Simulation summary

crystal  space group  case  theory  remark  result
TaCo2Cu  Fm-3m  -  r2SCAN-L  -  DOS near E$_{F}$ (about ±0.4 eV) 0.492 states/eV per atom
Hf$_{5}$ZrC$_{3}$N$_{3}$  P3m1  -  mBEEF  -  DOS near E$_{F}$ (about ±0.4 eV) 0.212 states/eV per atom
TiNi2Te3  P21/m  -  HSEsol  -  DOS near E$_{F}$ (about ±0.4 eV) 0.528 states/eV per atom
FeCo$_{7}$Pd$_{4}$  P3m1  zinc substituting for cobalt (Zn$_\text{Co}$) (site 1 of 7), doped with 3.57% zinc  OFR2  -  DOS near E$_{F}$ (about ±0.4 eV) 0.912 states/eV per atom; spin polarisation of the electronic states near the Fermi level -61.35 %; net spin magnetization integrated over the cell 62.71 μ_B; maximum spin magnetic moment on a single atom 2.717 μ_B
ZrPd$_{4}$Al$_{3}$  R$\bar{3}$m  hafnium substituting for zirconium (Hf$_\text{Zr}$), 1/4 substitution  TM  -  DOS near E$_{F}$ (about ±0.4 eV) 0.516 states/eV per atom
Zr$_{3}$NbSi$_{4}$C$_{8}$  Pm  phosphorus substituting for carbon (P$_\text{C}$) (site 1 of 8), 1/16 substitution  r²SCAN  -  DOS near E$_{F}$ (about ±0.4 eV) 0.260 states/eV per atom
WGe$_{2}$  I4/mmm  bismuth substituting for tungsten (Bi$_\text{W}$), 1/9 substitution  GGA-PBEsol  -  DOS near E$_{F}$ (about ±0.4 eV) 0.304 states/eV per atom
Cu6BiO8  Fm-3m  neutral O interstitial, 30-atom cell  GGA-PBEsol  -  DOS near E$_{F}$ (about ±0.4 eV) 0.605 states/eV per atom
B2 RuSi  -  hafnium substituting for ruthenium (Hf$_\text{Ru}$), 1/16 substitution  LDA  -  DOS near E$_{F}$ (about ±0.4 eV) 0.345 states/eV per atom
TaNbCo$_{5}$Ni  P4/mmm  -  r2SCAN+rVV10  doubtful: a missing or small moment may come from starting with too little spin, or none  DOS near E$_{F}$ (about ±0.4 eV) 0.780 states/eV per atom
HfTaV$_{2}$Ge$_{2}$  Cmcm  -  GGA-PBEsol  -  DOS near E$_{F}$ (about ±0.4 eV) 0.475 states/eV per atom
La$_{2}$Rh$_{3}$Ge  P6$_{3}$/mmc  -  r²SCAN  -  DOS near E$_{F}$ (about ±0.4 eV) 0.640 states/eV per atom